Computed values

According to r2SCAN with HSE06 band edges, the W vacancy in orthorhombic WMg3N4 (#31) (remark: further charges may be stable) has a transition level ε(+2/+3) measured from the VBM of 0.03 eV, a transition level ε(+2/+3) measured down from the CBM of 4.79 eV, a transition level ε(+1/+2) measured from the VBM of 1.96 eV, a transition level ε(+1/+2) measured down from the CBM of 2.86 eV, a transition level ε(0/+1) measured from the VBM of 2.73 eV and a transition level ε(0/+1) measured down from the CBM of 2.10 eV.

At the DFT (r2SCAN) level, the (0001) surface of YAl2Si2 (P-3m1) (ending in Al over Si) shows a vacuum work function of 4.20 eV.

At the DFT (r2SCAN) level, a (010)-oriented surface of orthorhombic V3SiC (#63) (terminated by a half-occupied layer of Si, with 2 V beneath) shows an isotropic part of the surface stress tensor (positive for tension) of 1.6 N/m.

According to hybrid DFT (HSE06), a (001)-oriented surface of monoclinic V3Ga2MgO8 (#12) (Ga-terminated, with 4 O beneath, from the bulk band edges) has a VBM depth below vacuum of 4.94 eV.